Compound & Space group & System & expt. & Theory & Result \\
\hline
InGaAlN3 & P3m1 & - & - & PBE0 & computed lowest direct bandgap 2.627 eV \\
CdGa$_{2}$AsPO$_{7}$ & R3, rhombohedral & - & - & sX-LDA & computed lowest direct bandgap 3.544 eV \\
Mg2CdHgTe4 & I-4 & +3% biaxial strain in the (001) plane & - & hybrid DFT (HSE06) & computed lowest direct bandgap 1.720 eV; hole effective mass m$_{h}$* harmonically averaged over directions 0.317 m_0; strain energy E$_{s}$ 7.189 meV/atom; mean biaxial stress (tension positive) 1.110 GPa \\
cesium uranate & I4/mmm, tetragonal & +2.25% (001) biaxial strain & - & PBE0+SOC & computed lowest direct bandgap 4.208 eV \\
SbNS$_{2}$Cl$_{6}$ & Immm, orthorhombic & external pressure of 2 GPa & - & DD-RSH-CAM & computed lowest direct bandgap 3.563 eV \\
delafossite YCuO2 & R-3m & +2.4% biaxial strain in the (10-10) plane, other dimensions held & - & DFT (r2SCAN) & computed lowest direct bandgap 3.011 eV \\
CdIn2Se4 & P-42m & - & smallest direct gap 1.72 eV (pseudocubic, 300 K, optical) & DFT (PBEsol) & computed lowest direct bandgap 0.882 eV \\
Pb$_{2}$HgS$_{2}$I$_{2}$ & C2/m, monoclinic & - & - & r2SCAN+rVV10 & computed lowest direct bandgap 2.465 eV \\
B2 barium sulfide & - & external pressure of 3 GPa & BaS (NaCl type, Fm-3m) at ambient pressure: smallest direct gap 3.94 eV (single crystal, 2 K, direct gap at X point) & hybrid DFT (HSE06) & computed lowest direct bandgap 2.424 eV \\
sodium hydride & P6$_{3}$mc, hexagonal & in the unit cell of AgH & - & hybrid DFT (HSE06) & computed lowest direct bandgap 5.931 eV \\
CaSiP$_{2}$O$_{8}$ & C2/c, monoclinic & -2.4% uniaxial deformation along [001] & - & DFT (PBEsol) & computed lowest direct bandgap 5.813 eV \\
ordered RbMg$_{0.5}$Zn$_{0.5}$F$_{3}$ & Fm$\bar{3}$m, cubic & - & - & TPSSh & computed lowest direct bandgap 7.133 eV \\
Pb2Mg2SSe3 & P3m1 & on the lattice of Pb2Cd2SSe3 & - & hybrid DFT (HSE06) & computed lowest direct bandgap 2.325 eV; hole effective mass m$_{h}$* harmonically averaged over directions 0.612 m_0 \\
Na2UF8 & I4/mmm, No. 139 & (001) in-plane biaxial strain of +3.6%, no out-of-plane cell relaxation & - & DFT (r2SCAN) & computed lowest direct bandgap 3.213 eV \\
PbGeS$_{2}$O$_{8}$ & R$\bar{3}$m, rhombohedral & - & - & WC & computed lowest direct bandgap 3.103 eV \\
MgBePb4S6 & Cm & - & - & DFT (PBEsol) & computed lowest direct bandgap 1.485 eV \\